Calculated properties

clean copper (111) surface, reaction Ru(tmm)(CO)3 → Ru(CO)3* + tmm* (Ru(tmm)(CO)3 = tricarbonyl(trimethylenemethane)ruthenium) at a full inhibitor layer of butanoic acid (bound by nPrCOOH → C4H7O2* + ½ H2; 6.1 per nm²), less one molecule per cell,, 1.48 nm² cell
functional: r²SCAN+rVV10
remark: an unconfirmed saddle; the inhibitors move aside, over an unknown barrier
Bader charge of the reacting Cu atom at the transition state: 0.11 e
Bader charge of the reacting Ru atom at the transition state: 0.64 e